Q: What does PBE give for a (110)-oriented cubic HgSr surface (Pm3̄m, #221) (8.5 Å film)?
A: The electron work function is 2.8 eV.

Task: estimate the PBE result for a (110)-oriented B2 ruthenium monoaluminide surface (6.3 Å film).
Answer: electron work function 4.7 eV

Task: estimate the r2SCAN result for a (110)-oriented L10 iron palladium surface (9.4 Å film).
Answer: electron work function 4.5 eV

Task: estimate the PBEsol result for phosphorus on the sulfur site (PS) in a sheet of MoS₂ (moly disulfide) (1 in 24) (remark: doubtful).
Answer: electron work function 5.9 eV